First-principles data

[HSE06 on r2SCAN geometries] amorphous indium gallium oxide with an atomic In:Ga ratio of 3:1, In atom (bonded to 5 O; 3.45 Å from the defect) (the lower in coupling of 2 such) at an O vacancy holding one H (charge -1; as H on metal; the missing O was bonded to 2 In and 1 Ga; nearest metals In at 2.0 Å, In at 2.0 Å, In at 3.4 Å, In at 3.4 Å and In at 3.5 Å) (remark: such values missed their lab check, which had only other elements; a learned potential made the glass; metals trap two of the electrons, and in HSE06 such forms are almost never as stable as charge +1; the sign means little, as η is near 1): ¹¹⁵In quadrupolar coupling constant C_Q = -199 MHz
[LAK on r2SCAN geometries] amorphous In-Ga-Zn-O (In:Ga:Zn = 3:1:2), In atom (bonded to 5 O; 2.77 Å from the defect) at interstitial H (charge +1; as a hydroxyl; nearest metals Zn at 2.5 Å, In at 2.5 Å, Zn at 2.7 Å, In at 2.8 Å and Ga at 3.5 Å) (remark: such values missed their lab check, which had only other elements; a learned potential made the glass; includes a lasting rearrangement of the glass): ¹¹⁵In quadrupolar coupling constant C_Q = -387 MHz
[HSE06 on r2SCAN geometries] melt-quenched amorphous InGaZnO4 (quench rate 3 K/ps), In atom (bonded to 6 O and 1 H; to 7 O without the defect; 2.02 Å from the defect) at an O vacancy holding one H (charge +1; as H on metal; the missing O was bonded to 3 In and 1 Zn; nearest metals In at 2.1 Å, In at 2.1 Å, In at 2.5 Å, Zn at 2.7 Å and Ga at 3.1 Å) (remark: such values missed their lab check, which had only other elements; a learned potential made the glass): ¹¹⁵In quadrupolar coupling constant C_Q = -77 MHz
[r²SCAN] amorphous In-Ga-Zn-O (In:Ga:Zn = 1:1:2), In atom (bonded to 5 O; 2.49 Å from the defect) at interstitial H (charge +1; as a hydroxyl; nearest metals In at 2.5 Å, Zn at 2.5 Å, In at 2.7 Å, In at 2.7 Å and Zn at 2.7 Å) (remark: such values missed their lab check, which had only other elements; a learned potential made the glass): ¹¹⁵In quadrupolar coupling constant C_Q = 206 MHz, quadrupole asymmetry parameter η = 0.69
[HSE06 on r2SCAN geometries] amorphous In-Ga-Zn oxide (In:Ga:Zn = 2:1:2), In atom (bonded to 5 O; 2.87 Å from the defect) at interstitial H (charge +1; as a hydroxyl; nearest metals In at 2.6 Å, Zn at 2.7 Å, In at 2.7 Å, In at 2.7 Å and In at 2.8 Å) (remark: such values missed their lab check, which had only other elements; a learned potential made the glass): ¹¹⁵In quadrupolar coupling constant C_Q = 292 MHz
[r²SCAN] amorphous In-Ga-Zn oxide (In:Ga:Zn = 3:1:1), In atom (bonded to 6 O; 2.76 Å from the defect) at interstitial H (charge -1; as a hydroxyl; nearest metals Ga at 2.3 Å, In at 2.5 Å, In at 2.5 Å, In at 2.8 Å and Ga at 2.9 Å) (remark: such values missed their lab check, which had only other elements; a learned potential made the glass; it may ionize in a larger cell; metals trap two of the electrons, and in HSE06 such forms are almost never as stable as charge +1; includes a lasting rearrangement of the glass): ¹¹⁵In quadrupolar coupling constant C_Q = -271 MHz, quadrupole asymmetry parameter η = 0.19
[HSE06 on r2SCAN geometries] amorphous In-Ga-Zn oxide (In:Ga:Zn = 1:4:1), In atom (bonded to 5 O; to 6 O without the defect; 2.50 Å from the defect) at an O vacancy holding one H (charge +1; as H on metal; the missing O was bonded to 1 In and 2 Ga; nearest metals Ga at 1.9 Å, In at 2.5 Å, Ga at 2.9 Å, Ga at 2.9 Å and Ga at 3.3 Å) (remark: such values missed their lab check, which had only other elements; a learned potential made the glass): ¹¹⁵In quadrupolar coupling constant C_Q = 285 MHz
[r²SCAN] amorphous In-Ga-Zn-O (In:Ga:Zn = 4:2:3), In atom (bonded to 5 O; 3.75 Å from the defect) at an O vacancy (charge +2; the missing O was bonded to 2 In, 1 Ga and 1 Zn; nearest metals Zn at 1.8 Å, Ga at 2.5 Å, In at 2.6 Å, In at 2.7 Å and Zn at 3.5 Å) (remark: such values missed their lab check, which had only other elements; a learned potential made the glass; the structure isn't a minimum in HSE06): ¹¹⁵In quadrupolar coupling constant C_Q = -145 MHz, quadrupole asymmetry parameter η = 0.62
[r²SCAN] amorphous indium gallium oxide with an atomic In:Ga ratio of 1:1, In atom (bonded to 5 O; to 6 O without the defect; 3.77 Å from the defect) at an O vacancy (charge +2; the missing O was bonded to 1 In and 2 Ga; nearest metals In at 2.1 Å, Ga at 2.2 Å, Ga at 2.3 Å, Ga at 2.7 Å and Ga at 3.2 Å) (remark: such values missed their lab check, which had only other elements; a learned potential made the glass; includes a lasting rearrangement of the glass): ¹¹⁵In quadrupolar coupling constant C_Q = -169 MHz, quadrupole asymmetry parameter η = 0.87
[r²SCAN] amorphous In-Ga-Zn-O (In:Ga:Zn = 1:3:6), In atom (bonded to 5 O at 2.05 to 2.31 Å), pristine, quenched model 4 (remark: such values missed their lab check, which had only other elements; a learned potential made the glass): ¹¹⁵In quadrupolar coupling constant C_Q = 319 MHz, quadrupole asymmetry parameter η = 0.81
[HSE06 on r2SCAN geometries] amorphous In-Ga-Zn-O (In:Ga:Zn = 1:2:1), In atom (bonded to 5 O; 3.90 Å from the defect) at an O vacancy holding one H (charge +1; as H on metal; the missing O was bonded to 3 In and 1 Ga; nearest metals In at 1.9 Å, In at 2.5 Å, In at 2.6 Å, Ga at 2.7 Å and Zn at 3.0 Å) (remark: such values missed their lab check, which had only other elements; a learned potential made the glass; includes a lasting rearrangement of the glass): ¹¹⁵In quadrupolar coupling constant C_Q = -225 MHz
[HSE06 on r2SCAN geometries] amorphous In-Ga-Zn-O (In:Ga:Zn = 2:3:1), In atom (bonded to 5 O; to 6 O without the defect; 2.26 Å from the defect) at an O vacancy (charge 0; the missing O was bonded to 1 In and 2 Ga; nearest metals Ga at 1.5 Å, Ga at 1.5 Å, In at 2.3 Å, Ga at 2.7 Å and Ga at 3.5 Å) (remark: such values missed their lab check, which had only other elements; a learned potential made the glass): ¹¹⁵In quadrupolar coupling constant C_Q = 373 MHz
[HSE06 on r2SCAN geometries] a-In2O3, In atom (bonded to 5 O; 3.92 Å from the defect) at an O vacancy holding two H (charge +2; as one H on metal and a hydroxyl; the missing O was bonded to 4 In; nearest metals In at 2.0 Å, In at 2.1 Å, In at 2.7 Å, In at 2.8 Å and In at 3.8 Å) (remark: such values missed their lab check, which had only other elements; a learned potential made the glass): ¹¹⁵In quadrupolar coupling constant C_Q = -269 MHz
[r²SCAN] amorphous In-Zn oxide (In:Zn = 1:1), In atom (bonded to 5 O and 1 H; to 6 O without the defect; 1.95 Å from the defect) at an O vacancy holding one H (charge -1; as H on metal; the missing O was bonded to 3 In and 1 Zn; nearest metals In at 1.7 Å, In at 2.3 Å, In at 2.5 Å, In at 2.5 Å and Zn at 3.5 Å) (remark: such values missed their lab check, which had only other elements; a learned potential made the glass; it may ionize in a larger cell; metals trap two of the electrons, and in HSE06 such forms are almost never as stable as charge +1): ¹¹⁵In quadrupolar coupling constant C_Q = 111 MHz, quadrupole asymmetry parameter η = 0.54
[r²SCAN] amorphous In-Ga-Zn-O (In:Ga:Zn = 1:1:4), In atom (neighbours O at 2.13, 2.19, 2.21 and 2.33 Å; H at 1.80 Å; nearest metal Zn at 3.07 Å; 1.8 Å from the defect) at interstitial H (charge -1; as H on metal; nearest metals In at 1.8 Å, In at 2.0 Å, Zn at 3.0 Å, Zn at 3.0 Å and Zn at 3.2 Å) (remark: such values missed their lab check, which had only other elements; a learned potential made the glass; usually not the lowest form at this charge; includes a lasting rearrangement of the glass): ¹¹⁵In quadrupolar coupling constant C_Q = 370 MHz, quadrupole asymmetry parameter η = 0.75
[HSE06 on r2SCAN geometries] amorphous In-Ga-Zn-O (In:Ga:Zn = 4:1:1), In atom (bonded to 6 O at 2.12 to 2.31 Å), pristine, quenched model 2 (remark: such values missed their lab check, which had only other elements; a learned potential made the glass): ¹¹⁵In quadrupolar coupling constant C_Q = -198 MHz